When a neutral Cl-on-Au antisite in Fr4AuCl3 (space group Cmmm) (32-atom cell, from the pure elements) is calculated with DFT (r2SCAN), the defect formation enthalpy ΔH_f is -3.84 eV.